Task: estimate the HSE06 result for Lu2LiCsO4 [R-3m].
Answer: E_f -2.78 eV per atom

Task: estimate the HSE06 result for In2Lu4O9 [C2/m].
Answer: calculated Eg^dir 3.88 eV and ρ 9.30 g/cm^3